formula & symmetry & system & method & remark & substitution energy [eV] \\
\hline
ordered Mg0.5Zn0.5Ni2 & F-43m, No. 216 & Ag-for-Zn substitution (Ag_Zn), substitution level 1/4 & SCAN & doubtful: it includes the strain energy of another functional's geometry & 0.4 \\
BiAt & C2/m, No. 12 & As-for-Bi substitution (As_Bi) (3-fold site), substitution level 1/12 & DFT (LDA) & - & 0.2 \\